compound  functional  a-axis thermal pressure coefficient at 300 K [MPa/K]  temperature derivative of thermal pressure in the b direction at 300 K [MPa/K]  thermal pressure coefficient along the c axis at 300 K [MPa/K]
rhombohedral perovskite BiAlO₃  r2SCAN meta-GGA  3.3  3.3  2.3